First-principles data

cubic La$_3$SnO(211) surface (Pm$\bar{3}$m) | r2SCAN+rVV10 | surface energy 1.14 J/m2
monoclinic AuSc$_{31}$Se$_{32}$S$_{16}$(010) surface (C2/m) | DFT-r2SCAN | surface energy 0.48 J/m2
Ir2Sb3As3 (R-3), (01-12) surface | r2SCAN+rVV10 | surface energy 1.44 J/m2
rhombohedral Sr$_6$Cd$_2$As$_2$S$_5$(0001) surface (R$\bar{3}$m) | r2SCAN+rVV10 | surface energy 0.68 J/m2
Ca4BiO6 (R3), (01-12) surface | r2SCAN+rVV10 | surface energy 0.78 J/m2
ZrAl2 (Fd-3m), (210) surface | DFT-r2SCAN | surface energy 1.87 J/m2
MgZnO2 (Pmmn), (100) surface | DFT-r2SCAN | surface energy 0.96 J/m2
tetragonal LiZr$_2$Ag$_2$Al(001) surface (P4/mmm) | DFT-r2SCAN | surface energy 0.77 J/m2
monoclinic MgNiGe$_2$O$_6$(110) surface (C2/c) | DFT-r2SCAN | surface energy 0.99 J/m2
rhombohedral Ti$_5$Pd$_2$C$_4$(0001) surface (R$\bar{3}$m) | DFT-r2SCAN | surface energy 0.98 J/m2
tetragonal Mn$_2$FeRh$_4$Sb(101) surface (I4/mmm) | DFT-r2SCAN | surface energy 1.60 J/m2
cubic Rh$_2$As(111) surface (Fm$\bar{3}$m) | DFT-r2SCAN | surface energy 1.56 J/m2